Calculations on elemental gallium (Pm-3n) with DFT-r2SCAN (remark: doubtful: differences from other cells or methods may come from unequal k-meshes, smearings or other settings) yield an electronic density of states near the Fermi level (within about 0.2 eV) of 0.364 states/eV per atom.
With v2-sregTM, we obtain for AuVS<sub>2</sub> (R-3m) (pressure: 5 GPa) an electronic density of states near the Fermi level (within about 0.2 eV) of 0.470 states/eV per atom and a mean Fermi speed of 3.588 10⁵ m/s.
Calculations on PtAg<sub>3</sub> (I4/mmm) with OFR2 yield an electronic density of states near the Fermi level (within about 0.2 eV) of 0.289 states/eV per atom and a mean Fermi speed of 9.318 10⁵ m/s.
Calculations on SbSe2 (R-3m) with HSE12s yield an electronic density of states near the Fermi level (within about 0.2 eV) of 0.567 states/eV per atom.
Calculations on HfFe<sub>4</sub>Pt (F-43m) (UUDD spin arrangement) with DFT-PBEsol yield an electronic density of states near the Fermi level (within about 0.2 eV) of 1.708 states/eV per atom, a largest local spin magnetic moment μ<sub>spin</sub> of 1.536 μ_B and a ΔE vs. the FM-start solution of 189.1 meV per Fe atom.
Calculations on a freestanding sheet of GeBiGaTe<sub>4</sub> with DFT-PBEsol yield an electronic density of states near the Fermi level (within about 0.2 eV) of 0.219 states/eV per atom.
Calculations on YSc2InP (P4/mmm) with DFT-HSE06 yield an electronic density of states near the Fermi level (within about 0.2 eV) of 0.346 states/eV per atom.
Measurements on Mn3Ga (D0_22, I4/mmm) find an ordered moment of 3.29 μB (for Mn, 2b site, total magnitude, tilted 21 deg from c-axis, neutron diffraction). With revTPSS, we obtain for Mn<sub>3</sub>Ga (Pm-3m) an electronic density of states near the Fermi level (within about 0.2 eV) of 1.335 states/eV per atom, a mean Fermi speed of 2.087 10⁵ m/s, an electron spin polarization in an energy window around E<sub>F</sub> of 23.99 % and a largest local spin magnetic moment μ<sub>spin</sub> of 1.790 μ_B.
Calculations on Ga<sub>3</sub>AlN<sub>3</sub>As (Pm) with WC yield an electronic density of states near the Fermi level (within about 0.2 eV) of 0.052 states/eV per atom.
With DFT-PBEsol, we obtain for V<sub>4</sub>GaC<sub>2</sub>As (P-6m2) an electronic density of states near the Fermi level (within about 0.2 eV) of 0.547 states/eV per atom, a G<sub>Hill</sub> of 130.6 GPa, a Young's modulus E in the Hill approximation of 322.1 GPa, an elastic stiffness coefficient c<sub>11</sub> of 348.5 GPa, an elastic stiffness coefficient c<sub>12</sub> of 103.8 GPa and an elastic stiffness coefficient c<sub>13</sub> of 144.0 GPa.
Calculations on Fe2PtNiN (P4/mmm) (at 15 GPa) with DFT-r2SCAN yield an electronic density of states near the Fermi level (within about 0.2 eV) of 0.529 states/eV per atom, an electron spin polarization in an energy window around E<sub>F</sub> of -68.58 %, a largest local spin magnetic moment μ<sub>spin</sub> of 2.767 μ_B and an orbital magnetic moment of the most magnetic element of 0.042 μ_B.
Calculations on CoCu (P4/nmm) (pressure: 10 GPa) with WC yield an electronic density of states near the Fermi level (within about 0.2 eV) of 0.977 states/eV per atom, a mean Fermi speed of 3.041 10⁵ m/s, an electron spin polarization in an energy window around E<sub>F</sub> of -63.53 % and a largest local spin magnetic moment μ<sub>spin</sub> of 1.506 μ_B.
With DFT-r2SCAN, we obtain for Mn<sub>5</sub>Co (P-62m) an electronic density of states near the Fermi level (within about 0.2 eV) of 1.198 states/eV per atom.
With DFT-r2SCAN, we obtain for Ca<sub>3</sub>Ag<sub>4</sub>In<sub>2</sub> (C2/m) (+1.2% [100] uniaxial strain) an electronic density of states near the Fermi level (within about 0.2 eV) of 0.535 states/eV per atom, a strain energy E<sub>s</sub> of 0.465 meV/atom and a longitudinal stress in uniaxial tension (+) or compression (−) of 0.441 GPa.
Calculations on Sc<sub>4</sub>Pd<sub>3</sub>In (R-3m) with DFT-PBEsol yield an electronic density of states near the Fermi level (within about 0.2 eV) of 0.653 states/eV per atom, a G<sub>Hill</sub> of 36.77 GPa, a Young's modulus E in the Hill approximation of 99.23 GPa, an elastic stiffness coefficient c<sub>11</sub> of 163.3 GPa, an elastic stiffness coefficient c<sub>12</sub> of 91.79 GPa and an elastic stiffness coefficient c<sub>13</sub> of 75.06 GPa.
With DFT-PBEsol, we obtain for AmOCl (P4/nmm) (+1.5% uniaxial strain along [110]) (remark: doubtful) an electronic density of states near the Fermi level (within about 0.2 eV) of 1.570 states/eV per atom and an electron spin polarization in an energy window around E<sub>F</sub> of 100 %.